We ran PBEsol on HSE06 geometries on Mg on the Al site paired with Hf on the Al site in wurtzite AlN (charge -1, spin 1/2, about Cs symmetry, nucleus: Al with 4 N at 1.87 to 1.90 Å, 5.27 Å from the atom with the most spin) (remark: rough, as it's sensitive to the k-mesh; the isotropic part lacks core polarization) and found that its isotropic ²⁷Al HFCC is 26.2 MHz and its axial part b of the aluminum-27 hyperfine interaction (A∥ = A_iso + 2b) is 0.83 MHz.

We ran PBEsol on HSE06 geometries on Rh on the Al site in alpha-Al2O3 (charge +1, spin 1/2, about C1 symmetry, nucleus: Al with 6 O at 1.83 to 2.01 Å, 2.84 Å from the atom with the most spin) (remark: the isotropic part lacks core polarization) and found that its isotropic ²⁷Al HFCC is 6.22 MHz and its axial part b of the aluminum-27 hyperfine interaction (A∥ = A_iso + 2b) is 1.08 MHz.